DFT results

hybrid DFT (HSE06) predicts that Zr11TiPdIn3 (space group No. 99) has a near-Fermi-level density of states (DOS, window half-width ≈ 0.4 eV) of 0.827 states/eV per atom. DFT (r2SCAN) gives Hf2Zr6CN7 (space group P-1) a lattice constant a of 3.240 angstrom, a b-axis lattice constant of 7.251 angstrom and a cell length c of 8.591 angstrom.